BaTi2O5 in Pnma was studied in r2SCAN, where its mean Bader charge on barium atoms equals 1.64 e, its mean Bader charge on titanium atoms equals 2.28 e and its mean Bader charge on oxygen atoms equals -1.24 e. tetragonal Ir-Hf-Al compound Ir<sub>2</sub>HfAl in P4/mmm, no. 123 was studied in r2SCAN, where its mean Bader charge on iridium atoms equals -1.92 e, its mean Bader charge on hafnium atoms equals 1.86 e and its mean Bader charge on aluminum atoms equals 1.99 e. monoclinic CdSb<sub>2</sub>F<sub>8</sub> in C2/m, no. 12 was studied in r2SCAN+rVV10, where its mean Bader charge on cadmium atoms equals 1.55 e, its mean Bader charge on antimony atoms equals 2.26 e and its mean Bader charge on fluorine atoms equals -0.76 e. Within r2SCAN, tetragonal lanthanum copper nitride (La<sub>2</sub>CuN<sub>2</sub>) in I4/mmm, no. 139 is found to have a mean Bader charge on lanthanum atoms of 1.66 e, a mean Bader charge on copper atoms of -0.02 e and a mean Bader charge on nitrogen atoms of -1.65 e. Within r2SCAN+rVV10, hexagonal rubidium zinc sulfide (Rb<sub>6</sub>ZnS<sub>4</sub>) in P6<sub>3</sub>mc, no. 186 is found to have a mean Bader charge on rubidium atoms of 0.77 e, a mean Bader charge on zinc atoms of 0.87 e and a mean Bader charge on sulfur atoms of -1.38 e. Within r2SCAN, trigonal Y-Ni-Pt-Ga compound Y<sub>2</sub>NiPt<sub>3</sub>Ga<sub>2</sub> in P3m1, no. 156 is found to have a mean Bader charge on yttrium atoms of 1.80 e, a mean Bader charge on nickel atoms of -0.44 e, a mean Bader charge on platinum atoms of -1.33 e and a mean Bader charge on gallium atoms of 0.42 e. Within r2SCAN+rVV10, Rb3Tl3CdBr8 in R-3m is found to have a mean Bader charge on rubidium atoms of 0.84 e, a mean Bader charge on thallium atoms of 0.68 e, a mean Bader charge on cadmium atoms of 1.10 e and a mean Bader charge on bromine atoms of -0.71 e. Within r2SCAN, La3Sc2S7 in C2/m is found to have a mean Bader charge on lanthanum atoms of 1.87 e, a mean Bader charge on scandium atoms of 1.83 e and a mean Bader charge on sulfur atoms of -1.32 e. Within r2SCAN, monoclinic Ag-Ga-Sn compound Ag<sub>5</sub>GaSn in C2/c, no. 15 is found to have a mean Bader charge on silver atoms of -0.10 e, a mean Bader charge on gallium atoms of 0.27 e and a mean Bader charge on tin atoms of 0.24 e. Within r2SCAN+rVV10, cubic cesium strontium calcium iodide (Cs<sub>2</sub>SrCaI<sub>6</sub>) in Fm-3m, no. 225 is found to have a mean Bader charge on cesium atoms of 0.88 e, a mean Bader charge on strontium atoms of 1.52 e, a mean Bader charge on calcium atoms of 1.51 e and a mean Bader charge on iodine atoms of -0.80 e. trigonal rubidium silver nickel chloride (Rb<sub>3</sub>Ag<sub>2</sub>NiCl<sub>8</sub>) in P-3m1, no. 164 was studied in r2SCAN+U+rVV10, where its mean Bader charge on rubidium atoms equals 0.88 e, its mean Bader charge on silver atoms equals 0.67 e, its mean Bader charge on nickel atoms equals 1.16 e and its mean Bader charge on chlorine atoms equals -0.64 e. Within r2SCAN, ScCo2Si2 in I4/mmm is found to have a mean Bader charge on scandium atoms of 1.64 e, a mean Bader charge on cobalt atoms of -0.73 e and a mean Bader charge on silicon atoms of -0.09 e.